Calculated properties

compound, case, functional, remark, result
amorphous InGaZnO4 of low density (4.75 g/cm³), "In atom (bonded to 4 O; to 5 O without the defect; 2.37 Å from the defect) at an O vacancy holding two H (charge +2; as one H on metal and a hydroxyl; the missing O was bonded to 2 In and 1 Ga; nearest metals Ga at 1.7 Å, In at 2.0 Å, In at 2.4 Å, Ga at 3.3 Å and Zn at 3.8 Å)", LAK on r²SCAN geometries, "such values missed their lab check, which had only other elements; a learned potential made the glass", ¹¹⁵In NMR quadrupolar coupling parameter C_Q -412 MHz
a-In-Zn-O (cation ratio In:Zn = 1:2), "In atom (bonded to 6 O; 3.81 Å from the defect) at an O vacancy (charge 0; the missing O was bonded to 1 In and 3 Zn; nearest metals In at 1.3 Å, Zn at 1.7 Å, Zn at 2.4 Å, Zn at 2.6 Å and Zn at 3.5 Å)", HSE06 on r²SCAN geometries, "such values missed their lab check, which had only other elements; a learned potential made the glass", ¹¹⁵In NMR quadrupolar coupling parameter C_Q -178 MHz
a-In-Zn-O (cation ratio In:Zn = 2:1), "In atom (bonded to 5 O; 3.50 Å from the defect) (the lower in coupling of 2 such) at interstitial H (charge -1; as H on metal; nearest metals Zn at 1.6 Å, Zn at 1.7 Å, In at 3.0 Å, Zn at 3.3 Å and In at 3.4 Å)", LAK on r²SCAN geometries, "such values missed their lab check, which had only other elements; a learned potential made the glass; usually not the lowest form at this charge", ¹¹⁵In NMR quadrupolar coupling parameter C_Q 269 MHz
"In-Ga-Zn oxide (amorphous, 2:1:1 metal atomic ratio)", "In atom (bonded to 6 O at 2.10 to 2.32 Å), defect-free, melt-quenched sample 6", r²SCAN with semicore states, "such values missed their lab check, which had only other elements; a learned potential made the glass", ¹¹⁵In NMR quadrupolar coupling parameter C_Q 180 MHz
"In-Ga-Zn oxide (amorphous, 4:1:1 metal atomic ratio)", "In atom (bonded to 5 O at 2.04 to 2.21 Å), defect-free, melt-quenched sample 4", HSE06 on r²SCAN geometries, "such values missed their lab check, which had only other elements; a learned potential made the glass", ¹¹⁵In NMR quadrupolar coupling parameter C_Q -241 MHz
amorphous In-Ga-Zn oxide (In:Ga:Zn = 4:2:3), "In atom (bonded to 5 O at 2.06 to 2.52 Å), defect-free, quenched sample 4", HSE06 on r²SCAN geometries, "such values missed their lab check, which had only other elements; a learned potential made the glass", ¹¹⁵In NMR quadrupolar coupling parameter C_Q -223 MHz
"In-Ga-Zn oxide (amorphous, 3:1:2 metal atomic ratio)", "In atom (bonded to 5 O; 3.91 Å from the defect) at interstitial H (charge +1; as a hydroxyl; nearest metals Zn at 2.5 Å, In at 2.5 Å, Zn at 2.7 Å, In at 2.8 Å and Ga at 3.5 Å)", r²SCAN, "such values missed their lab check, which had only other elements; a learned potential made the glass; includes a lasting rearrangement of the glass", ¹¹⁵In NMR quadrupolar coupling parameter C_Q 163 MHz; electric field gradient asymmetry parameter 0.37
a-In-Ga-O (cation ratio In:Ga = 1:1), "In atom (bonded to 5 O; to 6 O without the defect; 2.76 Å from the defect) at an O vacancy holding one H (charge +1; as H on metal; the missing O was bonded to 2 In and 1 Ga; nearest metals Ga at 1.7 Å, In at 2.1 Å, In at 2.8 Å, Ga at 3.1 Å and Ga at 3.2 Å)", HSE06 on r²SCAN geometries, "such values missed their lab check, which had only other elements; a learned potential made the glass", ¹¹⁵In NMR quadrupolar coupling parameter C_Q 340 MHz
amorphous In-Zn oxide (In:Zn = 1:1), "In atom (neighbours O at 2.00, 2.13, 2.25 and 2.32 Å; H at 1.80 and 2.36 Å; nearest metal Zn at 2.96 Å; 1.8 Å from the defect) at an O vacancy holding two H (charge 0; as two H on metals; the missing O was bonded to 4 In; nearest metals In at 2.1 Å, In at 2.2 Å, In at 2.2 Å, In at 2.3 Å and Zn at 3.5 Å)", LAK on r²SCAN geometries, "such values missed their lab check, which had only other elements; a learned potential made the glass", ¹¹⁵In NMR quadrupolar coupling parameter C_Q -393 MHz; electric field gradient asymmetry parameter 0.37
"In-Ga-Zn oxide (amorphous, 1:1:4 metal atomic ratio)", "In atom (bonded to 6 O at 2.11 to 2.27 Å), defect-free, melt-quenched sample 4", HSE06 on r²SCAN geometries, "such values missed their lab check, which had only other elements; a learned potential made the glass", ¹¹⁵In NMR quadrupolar coupling parameter C_Q 118 MHz
amorphous In-Ga-Zn oxide (In:Ga:Zn = 5:1:3), "In atom (bonded to 5 O at 2.07 to 2.21 Å), defect-free, quenched sample 4", r²SCAN with semicore states, "such values missed their lab check, which had only other elements; a learned potential made the glass", ¹¹⁵In NMR quadrupolar coupling parameter C_Q 173 MHz
amorphous In-Zn oxide (In:Zn = 1:5), "In atom (bonded to 4 O and 1 H; to 5 O without the defect; 1.94 Å from the defect) at an O vacancy holding two H (charge 0; as two H on metals; the missing O was bonded to 1 In and 3 Zn; nearest metals Zn at 2.0 Å, Zn at 2.1 Å, In at 2.4 Å, Zn at 2.6 Å and Zn at 2.6 Å)", LAK on r²SCAN geometries, "such values missed their lab check, which had only other elements; a learned potential made the glass", ¹¹⁵In NMR quadrupolar coupling parameter C_Q 173 MHz